Calculated properties

| Crystal | Symmetry | Theory | Lowest optical phonon frequency at Γ (imaginary shown as negative) [cm-1] |
|---|---|---|---|
| GaAl2As2Sb | P3m1 | HSE06 | 53.41 |